Calculated properties

According to r2SCAN meta-GGA, Ga<sub>2</sub>Y<sub>6</sub>S<sub>3</sub> (C2/m) has a plasma frequency of 2.13 eV, an rms electron group velocity at E<sub>F</sub> of 2.80 ×10⁵ m/s, an interconnect figure of merit ρλ of 32.9 ×10⁻¹⁶ Ω m², a plasma frequency along the direction where it is lowest of 2.01 eV, a maximum plasma frequency of 2.34 eV and a figure of merit ρλ along the optimal transport axis of 28.2 ×10⁻¹⁶ Ω m².

At the r2SCAN meta-GGA level, MgNbNiIr (F-43m) shows a plasma frequency of 0.55 eV, an rms electron group velocity at E<sub>F</sub> of 1.79 ×10⁵ m/s and an interconnect figure of merit ρλ of 328 ×10⁻¹⁶ Ω m².

At the r2SCAN meta-GGA level, Ba4In3Ga (Pmm2) shows a plasma frequency of 0.95 eV, an rms electron group velocity at E<sub>F</sub> of 2.08 ×10⁵ m/s, an interconnect figure of merit ρλ of 123 ×10⁻¹⁶ Ω m², a plasma frequency along the direction where it is lowest of 0.71 eV, a maximum plasma frequency of 1.20 eV and a figure of merit ρλ along the optimal transport axis of 77.4 ×10⁻¹⁶ Ω m².

According to r2SCAN meta-GGA, RaCr5Se8 (C2/m) has a plasma frequency of 1.03 eV, an rms electron group velocity at E<sub>F</sub> of 1.62 ×10⁵ m/s, an interconnect figure of merit ρλ of 80.9 ×10⁻¹⁶ Ω m², a plasma frequency along the direction where it is lowest of 0.76 eV, a maximum plasma frequency of 1.36 eV and a figure of merit ρλ along the optimal transport axis of 50.0 ×10⁻¹⁶ Ω m².

At the r2SCAN meta-GGA level, InZn<sub>2</sub>Pd<sub>5</sub>Ca<sub>2</sub> (P4/mbm) shows a plasma frequency of 4.10 eV, an rms electron group velocity at E<sub>F</sub> of 6.22 ×10⁵ m/s, an interconnect figure of merit ρλ of 19.5 ×10⁻¹⁶ Ω m², a plasma frequency along the direction where it is lowest of 3.37 eV, a maximum plasma frequency of 5.26 eV and a figure of merit ρλ along the optimal transport axis of 13.1 ×10⁻¹⁶ Ω m².

According to r2SCAN+rVV10, CuCa<sub>2</sub>Si (R3m) has a plasma frequency of 3.51 eV, an rms electron group velocity at E<sub>F</sub> of 4.15 ×10⁵ m/s, an interconnect figure of merit ρλ of 19.5 ×10⁻¹⁶ Ω m², a plasma frequency along the direction where it is lowest of 2.09 eV, a maximum plasma frequency of 4.04 eV and a figure of merit ρλ along the optimal transport axis of 15.9 ×10⁻¹⁶ Ω m².

According to r2SCAN meta-GGA, DyRh2B2C (I4/mmm) has a plasma frequency of 4.67 eV, an rms electron group velocity at E<sub>F</sub> of 5.47 ×10⁵ m/s, an interconnect figure of merit ρλ of 13.6 ×10⁻¹⁶ Ω m², a plasma frequency along the direction where it is lowest of 4.36 eV, a maximum plasma frequency of 4.81 eV and a figure of merit ρλ along the optimal transport axis of 12.9 ×10⁻¹⁶ Ω m².

According to r2SCAN+rVV10, HfAuBa<sub>2</sub>Se<sub>5</sub> (Cmc2<sub>1</sub>) has a plasma frequency of 1.39 eV, an rms electron group velocity at E<sub>F</sub> of 3.35 ×10⁵ m/s, an interconnect figure of merit ρλ of 90.8 ×10⁻¹⁶ Ω m², a plasma frequency along the direction where it is lowest of 0.34 eV, a maximum plasma frequency of 2.25 eV and a figure of merit ρλ along the optimal transport axis of 37.6 ×10⁻¹⁶ Ω m².

At the r2SCAN+U level, Pu<sub>2</sub>Rb<sub>5</sub>F<sub>12</sub> (C2/m) shows a plasma frequency of 0.24 eV, an rms electron group velocity at E<sub>F</sub> of 0.27 ×10⁵ m/s, an interconnect figure of merit ρλ of 249 ×10⁻¹⁶ Ω m², a plasma frequency along the direction where it is lowest of 0.01 eV, a maximum plasma frequency of 0.41 eV and a figure of merit ρλ along the optimal transport axis of 83.4 ×10⁻¹⁶ Ω m².

According to r2SCAN meta-GGA, Ba2RhIrSn4 (Amm2) has a plasma frequency of 3.83 eV, an rms electron group velocity at E<sub>F</sub> of 5.92 ×10⁵ m/s, an interconnect figure of merit ρλ of 20.8 ×10⁻¹⁶ Ω m², a plasma frequency along the direction where it is lowest of 2.82 eV, a maximum plasma frequency of 4.68 eV and a figure of merit ρλ along the optimal transport axis of 14.5 ×10⁻¹⁶ Ω m².

At the r2SCAN meta-GGA level, MoAs2 (C2/m) shows a plasma frequency of 2.78 eV, an rms electron group velocity at E<sub>F</sub> of 4.01 ×10⁵ m/s, an interconnect figure of merit ρλ of 27.1 ×10⁻¹⁶ Ω m², a plasma frequency along the direction where it is lowest of 1.91 eV, a maximum plasma frequency of 3.78 eV and a figure of merit ρλ along the optimal transport axis of 16.0 ×10⁻¹⁶ Ω m².

At the r2SCAN meta-GGA level, Sn<sub>2</sub>Pd<sub>5</sub>La (Immm) shows a plasma frequency of 4.08 eV, an rms electron group velocity at E<sub>F</sub> of 4.97 ×10⁵ m/s, an interconnect figure of merit ρλ of 16.7 ×10⁻¹⁶ Ω m², a plasma frequency along the direction where it is lowest of 3.23 eV, a maximum plasma frequency of 5.04 eV and a figure of merit ρλ along the optimal transport axis of 11.3 ×10⁻¹⁶ Ω m².

At the r2SCAN meta-GGA level, Sc5ZrSn3 (P63/mcm) shows a plasma frequency of 2.64 eV, an rms electron group velocity at E<sub>F</sub> of 3.09 ×10⁵ m/s, an interconnect figure of merit ρλ of 23.2 ×10⁻¹⁶ Ω m², a plasma frequency along the direction where it is lowest of 1.77 eV, a maximum plasma frequency of 3.83 eV and a figure of merit ρλ along the optimal transport axis of 11.7 ×10⁻¹⁶ Ω m².

According to r2SCAN meta-GGA, La5Cu19P12 (P-62m) has a plasma frequency of 1.69 eV, an rms electron group velocity at E<sub>F</sub> of 2.46 ×10⁵ m/s, an interconnect figure of merit ρλ of 46.5 ×10⁻¹⁶ Ω m², a plasma frequency along the direction where it is lowest of 1.43 eV, a maximum plasma frequency of 2.11 eV and a figure of merit ρλ along the optimal transport axis of 29.9 ×10⁻¹⁶ Ω m².

According to r2SCAN meta-GGA, AuCoLa<sub>2</sub>C (P4/mmm) has a plasma frequency of 3.09 eV, an rms electron group velocity at E<sub>F</sub> of 4.06 ×10⁵ m/s, an interconnect figure of merit ρλ of 23.4 ×10⁻¹⁶ Ω m², a plasma frequency along the direction where it is lowest of 2.84 eV, a maximum plasma frequency of 3.21 eV and a figure of merit ρλ along the optimal transport axis of 22.1 ×10⁻¹⁶ Ω m².

According to r2SCAN meta-GGA, Pt<sub>2</sub>Ru (I4/mmm) has a plasma frequency of 6.68 eV, an rms electron group velocity at E<sub>F</sub> of 4.50 ×10⁵ m/s, an interconnect figure of merit ρλ of 5.49 ×10⁻¹⁶ Ω m², a plasma frequency along the direction where it is lowest of 5.21 eV, a maximum plasma frequency of 7.31 eV and a figure of merit ρλ along the optimal transport axis of 4.59 ×10⁻¹⁶ Ω m².

According to r2SCAN meta-GGA, Ga<sub>3</sub>Zn<sub>3</sub>Zr<sub>2</sub> (Pmmm) has a plasma frequency of 5.23 eV, an rms electron group velocity at E<sub>F</sub> of 8.22 ×10⁵ m/s, an interconnect figure of merit ρλ of 15.7 ×10⁻¹⁶ Ω m², a plasma frequency along the direction where it is lowest of 5.00 eV, a maximum plasma frequency of 5.39 eV and a figure of merit ρλ along the optimal transport axis of 14.3 ×10⁻¹⁶ Ω m².

At the r2SCAN meta-GGA level, Ti2Ta3Nb2 (C2/m) shows a plasma frequency of 4.94 eV, an rms electron group velocity at E<sub>F</sub> of 3.47 ×10⁵ m/s, an interconnect figure of merit ρλ of 7.57 ×10⁻¹⁶ Ω m², a plasma frequency along the direction where it is lowest of 4.70 eV, a maximum plasma frequency of 5.31 eV and a figure of merit ρλ along the optimal transport axis of 6.70 ×10⁻¹⁶ Ω m².

At the r2SCAN meta-GGA level, NiMg<sub>4</sub>Sb (Immm) shows a plasma frequency of 3.85 eV, an rms electron group velocity at E<sub>F</sub> of 5.42 ×10⁵ m/s, an interconnect figure of merit ρλ of 18.9 ×10⁻¹⁶ Ω m², a plasma frequency along the direction where it is lowest of 2.97 eV, a maximum plasma frequency of 4.40 eV and a figure of merit ρλ along the optimal transport axis of 15.4 ×10⁻¹⁶ Ω m².

According to r2SCAN meta-GGA, Ga<sub>3</sub>CuYb (C2/m) has a plasma frequency of 5.03 eV, an rms electron group velocity at E<sub>F</sub> of 6.09 ×10⁵ m/s, an interconnect figure of merit ρλ of 12.2 ×10⁻¹⁶ Ω m², a plasma frequency along the direction where it is lowest of 4.85 eV, a maximum plasma frequency of 5.23 eV and a figure of merit ρλ along the optimal transport axis of 11.0 ×10⁻¹⁶ Ω m².

At the r2SCAN meta-GGA level, CoNi5Rh4 (C2/m) shows a plasma frequency of 5.16 eV, an rms electron group velocity at E<sub>F</sub> of 3.75 ×10⁵ m/s, an interconnect figure of merit ρλ of 8.68 ×10⁻¹⁶ Ω m², a plasma frequency along the direction where it is lowest of 4.54 eV, a maximum plasma frequency of 5.62 eV and a figure of merit ρλ along the optimal transport axis of 7.41 ×10⁻¹⁶ Ω m².

At the r2SCAN meta-GGA level, Ta<sub>3</sub>MnCa<sub>3</sub>N<sub>8</sub> (R-3m) shows a plasma frequency of 2.69 eV, an rms electron group velocity at E<sub>F</sub> of 4.51 ×10⁵ m/s, an interconnect figure of merit ρλ of 32.4 ×10⁻¹⁶ Ω m², a plasma frequency along the direction where it is lowest of 1.81 eV, a maximum plasma frequency of 3.04 eV and a figure of merit ρλ along the optimal transport axis of 26.0 ×10⁻¹⁶ Ω m².

According to r2SCAN meta-GGA, ordered SrPt<sub>2</sub>Sb<sub>1.5</sub>As<sub>0.5</sub> (P-4m2) has a plasma frequency of 4.08 eV, an rms electron group velocity at E<sub>F</sub> of 5.62 ×10⁵ m/s, an interconnect figure of merit ρλ of 19.4 ×10⁻¹⁶ Ω m², a plasma frequency along the direction where it is lowest of 2.85 eV, a maximum plasma frequency of 4.57 eV and a figure of merit ρλ along the optimal transport axis of 15.2 ×10⁻¹⁶ Ω m².

At the r2SCAN meta-GGA level, In<sub>4</sub>Rh<sub>5</sub>Nb (P4/mmm) shows a plasma frequency of 4.51 eV, an rms electron group velocity at E<sub>F</sub> of 4.90 ×10⁵ m/s, an interconnect figure of merit ρλ of 13.9 ×10⁻¹⁶ Ω m², a plasma frequency along the direction where it is lowest of 4.24 eV, a maximum plasma frequency of 4.99 eV and a figure of merit ρλ along the optimal transport axis of 13.0 ×10⁻¹⁶ Ω m².